First-principles data

Compound, Space group, Case, Method, Remark, Result
clean Cu(111), -, "reaction HfCl4 → HfCl3* + Cl* at a full inhibitor layer of ethanol (bound by EtOH → C2H5O* + ½ H2; 4.7 per nm²), less one molecule per cell,, 1.48 nm² cell, gas at 10 Pa", transition-state theory on optB88-vdW//r²SCAN+rVV10, "not checked against measurements; the inhibitors move aside, over an unknown barrier; with estimated vibrations", log10 of the rate constant of the reverse reaction in s⁻¹ at 250 °C 11.7
hydrolysis of the Si–F bond of Si(OH)F2-F in water, -, "3 further explicit waters, in pure water, associative path", DLPNO-CCSD(T)/CBS//B3LYP-D4 plus ωB97M-V/SMD solvation, "this method missed its lab check; in ωB97M-V/SMD it lies below a neighboring minimum, so is no barrier from that side", "relative Gibbs energy of TS2 (hydrogen transfer, 25 °C, separated reactants as zero) 16.9 kJ mol⁻¹"
180° domain boundary on (21-30) in wurtzite SiC, -, "an IDB* with a kink every 2½ cells, whose step moves those kinks, at +2% biaxial strain across the polar axis", r²SCAN+rVV10, -, "average bond length of Si in the domain interior 1.908 angstrom; average silicon bond length at the domain wall 1.900 angstrom; Si mean bond length (moving domain wall, transition state) 1.896 angstrom"
gas-phase ion-pair formation e⁻ + GeMe4 → GeMe3⁺ + CH3⁻ + e⁻, -, -, r²SCAN-D4//ωB97X-D3(BJ), not checked against measurements, thermochemical threshold at 0 K 9.66 eV
decomposition CH2OH* → CHOH* + H* over Al-terminated γ-TiAl(110), -, -, rev-vdW-DF2, -, "r(C···H) of the scissile bond in the transition structure 1.54 angstrom; ν_imag of the transition state (magnitude, slab frozen) 1141 cm-1; net Bader charge on the adsorbate in the activated complex -1.63 e; zero-point energy contribution to the forward activation barrier -0.19 eV"
Cl substituting for Al at the coincidence interface of RuAl(110) with Si-terminated 3C-SiC(111), -, "most stable site, one solute atom per 1.64 nm², matched at 13:20 surface cells, rotated by 16.1°, SiC strained by 0.8% and -1.3%", r²SCAN, "an idealized interface, with no sites tried inside the SiC; the host has moments that may be an artifact", shortest Cl–Si interatomic distance involving the solute 2.13 angstrom; shortest Cl–Ru interatomic distance involving the solute 2.44 angstrom; Bader charge of solute Cl -0.77 e; μ_Hirshfeld(Cl solute) 0.00 μ_B; atomic volume of the Cl solute (Voronoi) 15.1 Å³
gas-phase reaction Hf(vinyl)Cl3 → HfHCl3 + C2H2, -, -, transition-state theory on PBE0-D3(BJ), not checked against measurements; the saddle lies below the separated products, base-10 logarithm of the high-pressure limiting rate constant (in s⁻¹) at 200 °C -7.7; base-10 logarithm of the high-pressure limiting rate constant (in s⁻¹) at 300 °C -4.0; base-10 logarithm of the high-pressure limiting rate constant (in s⁻¹) at 400 °C -1.4
amorphous InGaZnO4 network, -, "reaction Zn-O + H2O → Zn-OH + H-O of one molecule with one Zn-O bond, lowest found in a search over such bonds", rev-vdW-DF2 on r²SCAN+rVV10 geometries, the same calculation in r2SCAN+rVV10 missed its lab check on reaction energies; a learned potential made the glass; the search is unsure in glasses with a metal; includes a lasting rearrangement of the glass, "Δ_rE relative to the infinitely separated molecule and glass, negative if exoergic -0.32 eV"
gaseous BOF, -, name: fluorooxoboron, ωB97X-D3(BJ), -, B Hirshfeld charge 0.46 e; O Hirshfeld charge -0.38 e; F Hirshfeld charge -0.09 e
WC, "P-6m2, #187", "hydrogen in an interstitial position, most stable site, H next to 3 W and 6 C", r²SCAN, -, lowest of the three local vibrational mode energies of H (host atoms fixed) 54 meV; intermediate ħω of the three localized H modes in a rigid host lattice 255 meV; highest H vibrational frequency ħω in the rigid-lattice approximation 255 meV
CoSi2 (310), "Fm-3m, #225", -, r²SCAN+rVV10//rev-vdW-DF2, not checked against measurements, surface energy per unit area 2.6 J m-2
LuPt2B, "P6222, #180", r2SCAN structure, r²SCAN + Boltzmann transport with a constant mean free path, not checked against measurements, "orbital contribution to the transverse MR ratio (3-axis avg., B·λ = 100 T·nm) 2.7 %; orbital contribution to the transverse MR ratio (3-axis avg., B·λ = 1000 T·nm) 100 %; three-axis-averaged longitudinal orbital magnetoresistance at Bλ = 100 T·nm 0.92 %; three-axis-averaged longitudinal orbital magnetoresistance at Bλ = 1000 T·nm 17 %"
"(La, F)-codoped HfO2 in the antipolar Pbca structure (6.25% cation and 3.12% anion substitution, respectively)", -, "stress-free, one quasi-random Hf30La2O62F2 cell", r²SCAN+rVV10, -, volume per cation site 33.72 Å³
amorphous Si3N4 with 4.3 NH2 and 4.3 NH per nm², -, "bis(ethylcyclopentadienyl)ruthenium adsorbed on a full inhibitor layer of 2,2,6,6-tetramethyl-3,5-heptanedione (enol) (bound by Hthd + NH2* → C11H19O2* + NH3; 1.7 per nm²), 1.16 nm² cell", transition-state theory on optB88-vdW//r²SCAN+rVV10, not checked against measurements; one patch of a glass that a learned potential made; the slab has a lower form; with estimated vibrations, "activation energy for molecular desorption from the Arrhenius equation at 250 °C 0.97 eV; log10[k_des,mol (s⁻¹)] at 150 °C 6.7; log10[k_des,mol (s⁻¹)] at 250 °C 8.9; log10[k_des,mol (s⁻¹)] at 350 °C 10.4"
gaseous Si(SH)4⁺, -, "doublet, cation of: tetrakis(sulfanyl)silane", ωB97X-D3(BJ), -, zero-point energy 1.122 eV
O2 adsorbed on bare α-MoO3(010), -, "coverage 0.77 per nm², intact", r²SCAN+rVV10, -, minimum nonbonded O(ads)···Mo(surf) distance 3.67 angstrom; largest change in oxygen-oxygen bond length on adsorption -0.001 angstrom
the second transition state in the aqueous cleavage of the Ti-N bond of Ti(OH)3-NHTi(OH)3 (a cluster model of the oxidised surface of a nitride of Ti) by HCl, -, "3 further explicit waters, etchant at 1 mol/L, its parts already together, a path on which the metal first binds the new group; at this point: Ti-N breaks", B3LYP-D4/C-PCM, -, Ti–N distance to the leaving group 3.138 angstrom; imaginary-mode frequency ν_i (magnitude) 67 cm-1
the gas-phase dissociative electron attachment e⁻ + LuCl2 → LuCl⁻ + Cl, -, -, r²SCAN-D4//ωB97X-D3(BJ), not checked against measurements, thermochemical threshold at 0 K 4.30 eV
AlCl3 adsorbed on the bare (111) facet of Au, -, "coverage 0.86 per nm², intact", r²SCAN+rVV10, this method missed its lab check; the real surface's reconstruction is left out, adsorption energy using one-half the total energy of free Al2Cl6 as the zero -0.58 eV
"layered hexagonal GaN co-doped with 33.3 cat% Ca and 16.7 cat% Ta, held flat", -, "stress-free, one quasi-random Ga24Ca16Ta8N48 cell", GGA-PBEsol, not checked against measurements, E − E_wz 92.9 meV per formula unit
"slab model of the orthorhombic Pca21 ZrO2 (111) surface (free-standing, 5 cation layers)", -, "polar axis c, with 1 × (NH2⁻ added on the positive face and H⁺ added on the negative face) per 46 Å² cell", r²SCAN on r²SCAN+rVV10 geometries, not checked against measurements; sensitive to the arrangement of H, vacuum level (VL) offset of the +P face with respect to the −P face 0.05 eV
clean Mo(110), -, "reaction Mo(CO)6 → Mo(CO)6* (between the inhibitors) at a full inhibitor layer of (dimethylamino)trimethylsilane (bound by SiMe3(NMe2) → SiC5H14N* + ½ H2; 2.0 per nm²), 1.54 nm² cell, gas at 10 Pa", transition-state theory on optB88-vdW//r²SCAN+rVV10, "not checked against measurements; from a constrained structure, not a true saddle; its electronic state is in doubt; other bonds change too; the inhibitors move aside, over an unknown barrier; the top may be a constrained point on the way into the layer; with estimated vibrations", "log10 of the site-normalized net reaction rate in s⁻¹ at 150 °C, with competing channels neglected -6.4; log10 of the site-normalized net reaction rate in s⁻¹ at 250 °C, with competing channels neglected -5.5; log10 of the site-normalized net reaction rate in s⁻¹ at 350 °C, with competing channels neglected -4.9"
bixbyite In2O3, "Ia-3, #206", "tin incorporated on the indium sublattice complexed with the indium vacancy, charge -1, spin 1/2, on the In site with 6 O at a mean 2.18 Å and the In site with 6 O at a mean 2.19 Å, about C1 symmetry, nucleus: In with 6 O at 2.08 to 2.28 Å, 2.28 Å from the atom with the most spin", HSE, this charge is never the stable one, indium-115 quadrupole coupling constant eQV_zz/h -114 MHz; η_EFG 0.44; ∫(ρ↑ − ρ↓) dV over the atom's Voronoi cell -0.006 electrons; s-projected spin magnetization within the atom's PAW sphere -0.005 electrons; local p-channel spin population (PAW-sphere projection) -0.005 electrons; d-projected spin magnetization within the atom's PAW sphere 0.001 electrons
perovskite-phase SrTiO3, -, "(111) film at -2% biaxial strain, space group P-1, pseudocubic axes a ≤ b ≤ c, single domain at 0 K and fixed strain", DFT-LDA, the same calculation in r2SCAN+rVV10 missed its lab check; functionals disagree over twofold along one direction; omits the quantum motion that keeps real SrTiO3 non-polar, lowest principal static dielectric constant 150; second-largest principal static dielectric constant 186; max. principal static k-value 234